Calculated properties

Calculations on cyclo[CH(SiI3)CHCHCHCH]/MoSi2(10-11) (hexagonal, Si termination) with rev-vdW-DF2 (remark: this method missed its lab check) yield a chemisorption or physisorption energy (negative if bound) of -1.63 eV and an E_f (vs. HI(g), SiH4(g), CH4(g), H2(g)) of 2.19 eV.

Calculations on WCl6 adsorbate on a bare silicon (100) substrate, p(2×2) buckled-dimer surface (coverage 0.85 per nm², intact) with r2SCAN+rVV10 (remark: this method missed its lab check; partly dissociated, with a bond stretched by over 18%; at best metastable, as a reacted form is lower in r2SCAN+rVV10) yield an E_slab+ads − E_slab − E_ads,free of -3.40 eV.